DFT results

formula	case	method	remark	result
bare W(110)	MoCl5 adsorbed on a full inhibitor layer of p-toluidine (bound by toluidine → C7H8N* + ½ H2; 2.0 per nm²), less one molecule per cell,, 1.48 nm² cell	r2SCAN+rVV10	not checked against measurements	molecular adsorption energy (negative if bound) -7.66 eV
gas-phase reaction MoF6 + SiH4 → MoHF5 + SiH3F	-	transition-state theory on CCSD(T)//PBE0-D3(BJ)	not checked against measurements	log10 of the rate per molecule in s⁻¹ under 100 Pa of the co-reactant (200 °C) -7.4; log10 of the rate per molecule in s⁻¹ under 100 Pa of the co-reactant (300 °C) -5.6; log10 of the rate per molecule in s⁻¹ under 100 Pa of the co-reactant (400 °C) -4.2
isolated neutral Zn–Ru diatomic system	lowest-lying state found, central collision (b = 0), energy in the centre-of-mass frame	scalar-relativistic Hartree-Fock	not checked against measurements	distance of closest approach (at 1 eV) 2.208 Å; distance of closest approach (at 3 eV) 1.949 Å; distance of closest approach (at 10 eV) 1.649 Å; distance of closest approach (at 30 eV) 1.369 Å; distance of closest approach (at 100 eV) 1.074 Å; distance of closest approach (at 300 eV) 0.831 Å
otherwise H-passivated Si(110) surface	reaction SiH2CH3* + H* → SiH2* + CH4(g) (elimination from an adsorbed fragment; the group's CH3 leaves with the other site's H) at two bonded surface atoms (Ge-SiH2CH3 and Ge-H), 1.25 nm² surface cell	rev-vdW-DF2//r2SCAN+rVV10	not checked against measurements; the path's product lies well above the lowest	reaction energy (to the separated products) 1.47 eV; reaction energy (to the adsorbed products, before desorption) 1.35 eV; desorption energy of the gaseous product 0.13 eV